CoCu3Pd4 (space group Im-3m) was studied in r2SCAN, where its shear modulus μ equals 54 GPa and its modulus of elasticity in tension equals 146 GPa. Within PBEsol, F6RaTi (space group F-43m) is found to have a mass density of 4.53 g/cc and a formation energy ΔEcp relative to the most competing phases of 65 meV atom⁻¹. B2Ti3 (space group Cmmm) was studied in r2SCAN, where its mass density equals 4.37 g/cc, its formation energy ΔEcp relative to the most competing phases equals 112 meV atom⁻¹, its cohesive energy per atom equals 5.89 eV per atom and its electronic density of states at the Fermi level N(EF) equals 0.42 per eV per atom. C2Ta2W (space group I4/mmm) was studied in PBEsol, where its computed band gap Eg equals 0.00 eV. The (001) face of Co4Fe3 (space group I4/mmm) was studied in r2SCAN, where its surface energy per unit area equals 2.79 J m-2. Mn4N3 (space group P2_1) was studied in r2SCAN, where its mass density equals 5.97 g/cc, its formation energy ΔEcp relative to the most competing phases equals 112 meV atom⁻¹, its cohesive energy per atom equals 4.37 eV per atom and its electronic density of states at the Fermi level N(EF) equals 0.03 per eV per atom. Within r²SCAN+rVV10, PSr (space group P-62m) is found to have a shear modulus μ of 30 GPa and a modulus of elasticity in tension of 75 GPa. Within r²SCAN+U, NiFeVO5 (space group C2/c) is found to have a max. AM spin splitting of 0.36 eV, an average altermagnetic (AM) splitting of opposite-spin bands of 0.080 eV and an energy gain of the most stable altermagnetic configuration over the lowest non-altermagnetic one of 13.0 meV per magnetic atom. Within HSE06, Li3O4Ru (space group P2/c) is found to have a computed smallest direct band-gap energy Eg,dir of 2.84 eV. Mg2O4V (space group I4_1/amd) was studied in r²SCAN+U (remark: the magnetic order is undecided), where its maximum magnetic moment on an individual atom equals 0.76 μB, its magnetisation μ0M equals 0.16 T and its E(lowest non-FM order) − E(FM) equals 0.0 meV per magnetic atom. Within HSE06, TbFeO3 (terbium orthoferrite) (space group R3c) is found to have a HSE06 mean altermagnetic band splitting of 0.035 eV. Al2FeRh (space group P4/mmm) was studied in r2SCAN, where its bulk modulus B0 equals 164 GPa. Within r2SCAN, Cu2O5Ru2 (space group P1) is found to have a magnetic moment of 0.02 Bohr magnetons per atom. PdRu3 (space group P6_3/mmc) was studied in r2SCAN, where its mass density equals 12.33 g/cc, its formation energy ΔEcp relative to the most competing phases equals 213 meV atom⁻¹, its cohesive energy per atom equals 5.53 eV per atom and its electronic density of states at the Fermi level N(EF) equals 1.05 per eV per atom. Within r²SCAN+rVV10, the (012) surface of KTlBr4 (space group Pnna) is found to have a surface energy per unit area of 0.18 J m-2. AuBO4Sn (space group P1) was studied in r²SCAN+rVV10, where its formation energy per atom equals -1.68 eV per atom. Within r2SCAN, C2Nb7 (space group P2_1) is found to have a V/N of 15.8 A^3/atom. LuRu4Sn2Ta (space group R-3m) was studied in r2SCAN, where its bulk modulus B0 equals 209 GPa. Bi4Pd3Rh2 (space group Amm2) was studied in r²SCAN+rVV10, where its formation energy per atom equals -0.22 eV per atom. Within r²SCAN+rVV10, Ag2RhSe5Si (space group C2/m) is found to have a V/N of 21.9 A^3/atom. O5Sn3V (space group P2_1/c) was studied in r²SCAN+U+rVV10, where its mass density equals 5.76 g/cc and its formation energy ΔEcp relative to the most competing phases equals 37 meV atom⁻¹. CaCr6Sn (space group P2_1/m) was studied in r2SCAN, where its V/N equals 17.3 A^3/atom. Within r2SCAN, B6MgMn22 (space group Fm-3m) (remark: the magnetic order is undecided) is found to have a maximum magnetic moment on an individual atom of 3.57 μB, a magnetisation μ0M of 0.14 T, a magnitude of the spin polarisation P at the Fermi energy of 20 % and an E(lowest non-FM order) − E(FM) of -259.9 meV per magnetic atom. The (10-11) surface of Nb6Mn6ZnGaSi4 (space group P3) was studied in r2SCAN, where its surface energy per unit area equals 2.17 J m-2. As2CaS6Si (space group P2_1) was studied in r2SCAN, where its computed smallest direct band-gap energy Eg,dir equals 2.22 eV. Within r2SCAN, B25N20Pt48 (space group P-4) (remark: the magnetic order is undecided) is found to have a maximum magnetic moment on an individual atom of 0.30 μB, a magnetisation μ0M of 0.10 T and a magnitude of the spin polarisation P at the Fermi energy of 11 %. Within r²SCAN+rVV10, InTeZn (space group P-4m2) is found to have a mass density of 6.13 g/cc, a formation energy ΔEcp relative to the most competing phases of 104 meV atom⁻¹, a cohesive energy per atom of 2.53 eV per atom and an electronic density of states at the Fermi level N(EF) of 0.28 per eV per atom. SrAs3 (strontium triarsenide) (space group C2/m) was studied in r²SCAN+rVV10, where its magnetic moment equals 0.00 Bohr magnetons per atom. Within r2SCAN, AlMn2Si3Sn3 (space group Cmmm) is found to have a magnetic moment of 0.03 Bohr magnetons per atom. AuTaO4 (space group Imma) was studied in r2SCAN, where its magnetic moment equals 0.00 Bohr magnetons per atom. The (10-14) surface of InSn3Sb (space group R-3m) was studied in r²SCAN+rVV10, where its surface energy per unit area equals 0.73 J m-2. Cu2Be2O5 (space group C2) was studied in r2SCAN, where its formation energy per atom equals -1.61 eV per atom.